Computed values

Cu2ZnTeO6 [C2/c] / r²SCAN+U / per-atom electron population of the occupied Te(5p) states 1.2 / Te 5p-band center vs. VBM (occupied states) -5.77 eV / per-atom electron population of the occupied O(2p) states 5.1 / O 2p-band center vs. VBM (occupied states) -3.06 eV
RhSn4S8 [R-3m, rhombohedral] / r2SCAN / per-atom electron population of the occupied Rh(4d) states 8.0 / rhodium 4d band centre (filled states only, Fermi level at zero) -2.96 eV / per-atom electron population of the occupied Sn(5s) states 1.4 / tin 5s band centre (filled states only, Fermi level at zero) -8.14 eV / per-atom electron population of the occupied Sn(5p) states 1.9 / per-atom electron population of the occupied S(3p) states 4.5